First-principles data

crystal & symmetry & case & method & remark & electronic density of states near the Fermi level (within about 0.2 eV) [states/eV per atom] \\
\hline
ordered InP0.5As0.5 & P-6m2, #187 & (11-20) face, film thickness 7.7 Å & hybrid DFT (HSE06) & doubtful & 0.278 \\